DFT results

Formula, Space group, System, Theory, Surface energy [J m-2]
Ag2GeS3, "P21/c, monoclinic", (001) facet, r2SCAN, 0.21